DFT results

- GeLaPt (P-6m2, no. 187): r2SCAN meta-GGA DOS at the Fermi level 0.69 per eV per atom
- CaC2-type C2Gd: r2SCAN meta-GGA DOS at the Fermi level 0.26 per eV per atom
- Ge2InPd7 (I4/mmm, no. 139): r2SCAN meta-GGA DOS at the Fermi level 0.30 per eV per atom
- Mg16Al12S (R3m): r2SCAN meta-GGA DOS at the Fermi level 0.34 per eV per atom
- NbNi7Pt4 (P-1, no. 2): r2SCAN meta-GGA DOS at the Fermi level 0.86 per eV per atom
- Nd3Tl (Pm-3m, no. 221): r2SCAN meta-GGA DOS at the Fermi level 0.92 per eV per atom
- Ba3ZnFe2O9 (P-3m1): r2SCAN+U DOS at the Fermi level 0.35 per eV per atom
- La8CoNiPt2 (P2/m): r2SCAN meta-GGA DOS at the Fermi level 0.77 per eV per atom
- NbRu4Ga3 (Pmmm): r2SCAN meta-GGA DOS at the Fermi level 0.46 per eV per atom
- InIr4Sn3Y2 (P-4m2, no. 115): r2SCAN meta-GGA DOS at the Fermi level 0.62 per eV per atom
- Ag2BaMg (Pmmn, no. 59): r2SCAN meta-GGA DOS at the Fermi level 0.54 per eV per atom
- AlPt5Sc (P4/mmm, no. 123): r2SCAN meta-GGA DOS at the Fermi level 0.58 per eV per atom
- Cu4PdPt7 (P-3m1, no. 164): r2SCAN meta-GGA DOS at the Fermi level 0.92 per eV per atom
- Ag2Cs3F9Sc (P-3m1, no. 164): r2SCAN meta-GGA DOS at the Fermi level 0.21 per eV per atom
- Pd3Zn2Si (Cmmm): r2SCAN meta-GGA DOS at the Fermi level 0.34 per eV per atom
- Li4AuTl3 (P4/mmm): r2SCAN meta-GGA DOS at the Fermi level 0.31 per eV per atom
- Ca2CuGe3 (Fmmm, no. 69): r2SCAN meta-GGA DOS at the Fermi level 0.15 per eV per atom
- Ba2Au6ZnSn (C2/m): r2SCAN meta-GGA DOS at the Fermi level 0.31 per eV per atom
- MoNb2Rh (P4/mmm, no. 123): r2SCAN meta-GGA DOS at the Fermi level 0.78 per eV per atom
- ScTiNi2Sn2 (R3m): r2SCAN meta-GGA DOS at the Fermi level 0.55 per eV per atom
- AgBa2Rh3Sn4 (P-4m2, no. 115): r2SCAN meta-GGA DOS at the Fermi level 0.64 per eV per atom
- BeH4Yb (C2/c, no. 15): r2SCAN meta-GGA DOS at the Fermi level 0.10 per eV per atom
- Al9Fe2La (I4_1/amd, no. 141): r2SCAN meta-GGA DOS at the Fermi level 0.47 per eV per atom
- Hf4In3V (P4/mmm, no. 123): r2SCAN meta-GGA DOS at the Fermi level 0.75 per eV per atom
- NiPt12Ga3 (P4/mmm): r2SCAN meta-GGA DOS at the Fermi level 0.91 per eV per atom
- Ca2Sr5 (C2/m, no. 12): r2SCAN meta-GGA DOS at the Fermi level 0.90 per eV per atom
- Y6CoAs2 (Imm2): r2SCAN meta-GGA DOS at the Fermi level 0.45 per eV per atom
- Sn2V (Fddd, no. 70): r2SCAN meta-GGA DOS at the Fermi level 0.47 per eV per atom
- CRe2 (P6_3/mmc, no. 194): r2SCAN meta-GGA DOS at the Fermi level 0.24 per eV per atom
- YZrW4 (F-43m): r2SCAN meta-GGA DOS at the Fermi level 0.72 per eV per atom
- Pd5Ag (Pmmn): r2SCAN meta-GGA DOS at the Fermi level 1.13 per eV per atom
- Co3Ir2Pt2 (C2/m, no. 12): r2SCAN meta-GGA DOS at the Fermi level 0.86 per eV per atom